Crystal & Space group & Theory & Remark & Result \\
\hline
ZrN & P63/mmc & vdW-DF-cx & - & density of electronic states g(E) within roughly 0.2 eV on either side of the Fermi level 0.369 states/eV per atom \\
CoFeC2O6 & No. 148 & LDA & - & density of electronic states g(E) within roughly 0.2 eV on either side of the Fermi level 0.866 states/eV per atom; spin polarization around the Fermi energy -98.73 %; largest local magnetic moment (spin contribution) 3.630 Bohr magnetons \\
TlGaTe2 & I4/mcm & LDA & without LO-TO splitting & highest-frequency Γ mode without LO–TO splitting 226 cm-1 \\
CoPd & Pm & PBEsol & - & mean atomic volume 13 Å^3/atom \\